Calculated properties

LDA gives 1T-vanadium(IV) telluride (+3% uniaxial strain along [0001], other dimensions held) a density of states within about 0.2 eV of the Fermi level of 0.735 states/eV per atom, a mean Fermi velocity of 2.991 10⁵ m/s, a spin polarisation near the Fermi level of 0.73 %, a largest spin moment on one atom of 0.770 μB, an energy relative to the unstrained cell of 2.296 meV/atom and a uniaxial stress, positive in tension of 0.807 GPa.